Computed values

[r2SCAN] bixbyite In2O3 in Ia-3, Si on In's site next to Ti on In's site, charge +2, C1 symmetry, local vibrational mode: the 4th highest of 5 found about its light atoms, mostly of atoms other than the defect's Si: normalized kinetic energy distribution (KED) weight in the mode for a neighboring O atom 1.70 Å away from the defect's Si = 0.27, mode kinetic energy fraction on the top contributor of 3 nearby O atoms = 0.18, fraction of the mode's kinetic energy on an O atom 1.69 Å from the defect's Si (larger fraction of 2 such atoms) = 0.13, fraction of the mode's kinetic energy localized on the defect's Si atom = 0.09, fractional contribution of a nearby oxygen atom to the kinetic energy of the mode (2nd highest of 3 such contributions) = 0.08, normalized kinetic energy distribution (KED) weight in the mode for a neighboring O atom 1.68 Å away from the defect's Si = 0.05
[r2SCAN] monoclinic HfO2 in P21/c, Si on Hf's site next to W on Hf's site, charge +1, C1 symmetry, local vibrational mode: the 2nd highest of 2, mainly a stretch of O-Si: normalized kinetic energy distribution (KED) weight in the mode for a neighboring O atom 1.66 Å away from the defect's Si = 0.59, fraction of the mode's kinetic energy localized on the defect's Si atom = 0.24, normalized kinetic energy distribution (KED) weight in the mode for a neighboring O atom 1.71 Å away from the defect's Si = 0.05